Calculated properties

Nb2Ti3Si4 [P21/c, #14] was studied in r²SCAN, where its optical dielectric constant (real part, 633 nm) equals -0.68 and its imaginary relative permittivity (2nk) at 633 nm equals 20.
MgY2Te3 [R-3c, #167] was studied in r²SCAN+rVV10, where its optical dielectric constant (real part, 633 nm) equals 0.70 and its imaginary relative permittivity (2nk) at 633 nm equals 4.1.
Y8C3NSe3 [R-3m, #166] was studied in r²SCAN, where its optical dielectric constant (real part, 633 nm) equals 7.4 and its imaginary relative permittivity (2nk) at 633 nm equals 6.9.
AlGaNi4Mn2 [P4/mmm, #123] was studied in r²SCAN, where its optical dielectric constant (real part, 633 nm) equals 0.64 and its imaginary relative permittivity (2nk) at 633 nm equals 13.
Within r²SCAN, Zn2AgY2 [C2/m, #12] is found to have an optical dielectric constant (real part, 633 nm) of -9.0 and an imaginary relative permittivity (2nk) at 633 nm of 12.
Within r²SCAN, Au5La4Ba [P4/mmm, #123] is found to have an optical dielectric constant (real part, 633 nm) of -6.9 and an imaginary relative permittivity (2nk) at 633 nm of 16.
L10 CuAu [P4/mmm] was studied in r²SCAN, where its optical dielectric constant (real part, 633 nm) equals -9.8 and its imaginary relative permittivity (2nk) at 633 nm equals 7.6.
GaZnMgSc [F-43m, #216] was studied in r²SCAN, where its optical dielectric constant (real part, 633 nm) equals 3.2 and its imaginary relative permittivity (2nk) at 633 nm equals 17.